First-principles data

formula  symmetry  theory  hole mass (harmonic mean over directions) [m_e]
Sc2In4O9  Cm  r²SCAN  1.247